Calculations on a B–Sc defect pair (BAl–ScAl) in wurtzite aluminum nitride (space group P63mc) (charge +1, spin 1/2, about Cs symmetry, nucleus: Al with 4 N at 1.88 to 1.90 Å, 4.61 Å from the atom with the most spin, mean of 2 alike) with PBEsol on HSE06 geometries (remark: the isotropic part lacks core polarization) yield an isotropic ²⁷Al HFCC of 2.78 MHz and a b(²⁷Al) = (A∥ − A_iso)/2 of 1.50 MHz.